DFT results

DFT-HSE06 run on (110) Ta3VW4 surface (space group #123), 11.2 Å thick layer finished: work function = 4.93 eV
r2SCAN+rVV10 run on Ag2RhBr6 (space group P-31m), sheet, 2 layers finished: work function = 6.44 eV
DFT-r2SCAN run on (10-10) Ti2InN MAX phase surface, 5.3 Å thick layer finished: work function = 4.04 eV
DFT-PBEsol run on MgAl2B6 (space group P6/mmm), (10-10) surface, 18.2 Å film finished: work function = 5.07 eV